Crystal, Case, Theory, Remark, Harmonic wavenumber (intensity-weighted mean) [cm-1]
β-Si3N4(0001) with surface densities of 6.0 nm⁻² for NH2 and 6.0 nm⁻² for NH, "band of the Si-N stretch of NH2 bonded to Si (the higher in wavenumber of 2 such; 2 modes per cell) at the reacting site after the step N-H* + Hf(NMe2)4 → N-Hf(NMe2)3* + HNMe2, 1.5 nm² surface cell", GGA-PBEsol, such values missed their lab check in r2SCAN+rVV10; the product may have lower forms, 846